{"formula": "amorphous InGaZnO4 cooled from the melt at 270 K/ps", "case": "O atom (bonded to 3 In and 1 Zn at 2.05 to 2.45 Å), defect-free, quenched sample 6", "xc": "DFT-r2SCAN", "remark": "such values missed their lab check; a learned potential made the glass", "quadrupole coupling C_Q of ¹⁷O [MHz]": 2.37, "field-gradient asymmetry η": 0.64}